First-principles data

Crystal, System, Theory, Remark, Result
amorphous Al2O3/amorphous In3GaZn2O8 heterostructure, "O vacancy with added 2 H (charge +4; 2.3 Å into the amorphous In3GaZn2O8 from the interface; nearest its centre are In at 1.6 Å, O at 2.1 Å and O at 2.1 Å) in a stack", PBEsol on HSE06 geometries, atoms' shifts narrowly missed their lab check; one small model of the interface; includes a wider rearrangement of the stack; an unsure alignment; the passivant doesn't stay bonded at the defect; the defect has rebonded away from its first site, "defect-induced Ga 2p BE shift in the initial-state approximation (one atom, 3.8 Å from the defect center) 0.60 eV; defect-induced Al 2p BE shift in the initial-state approximation (one atom, 4.1 Å from the defect center) 0.93 eV; defect-induced Al 2p BE shift in the initial-state approximation (one atom, 4.3 Å from the defect center) 0.48 eV; defect-induced O 1s BE shift in the initial-state approximation (one atom, 4.5 Å from the defect center) 0.66 eV; defect-induced In 3d BE shift in the initial-state approximation (one atom, 4.5 Å from the defect center) 0.59 eV; defect-induced O 1s BE shift in the initial-state approximation (one atom, 4.7 Å from the defect center) 0.54 eV"
a-InGaZnO (In:Ga:Zn = 1:3:6), "Zn atom (with a share of the trapped electrons; neighbours O at 1.98, 2.09 and 2.12 Å; nearest metal Zn at 2.55 Å; 1.58 Å from the defect) at an O vacancy (charge 0; the missing O was bonded to 1 In, 1 Ga and 2 Zn; nearest metals Zn at 1.6 Å, Zn at 1.7 Å, In at 2.2 Å, Ga at 2.4 Å and Zn at 2.8 Å)", r2SCAN, such values missed their lab check; a learned potential made the glass, ⁶⁷Zn quadrupolar coupling constant C_Q -18.6 MHz; EFG asymmetry parameter η 0.74
bixbyite Y2O3, "N–Ca complex (N(O)–Ca(Y)), charge -1, spin 1/2, on the Y site with 6 O at a mean 2.28 Å, about C1 symmetry, nucleus: Y with 1 N at 2.27 Å and 5 O at 2.27 to 2.33 Å, 2.27 Å from the atom with the most spin", DD-PBE0 on HSE06 geometries, the isotropic part lacks core polarization, A_iso(⁸⁹Y) 8.95 MHz; ⁸⁹Y dipolar hyperfine coupling constant T (A∥ = A_iso + 2T) -0.35 MHz
SiBrCH3(a) → CH3(a) + SiBr(a) on the molybdenum (110) surface, -, optB88-vdW//rev-vdW-DF2, the same calculation in rev-vdW-DF2 missed its lab check, activation energy from the adsorbed reactant 0.39 eV